Computed values

| formula | symmetry | method | result |
|---|---|---|---|
| Tm5S7 | C2/m | DFT-r2SCAN | shear modulus 45 GPa; Young's modulus 117 GPa |
| Cu2O3 | Fdd2 | r²SCAN+U | formation energy -0.48 eV per atom |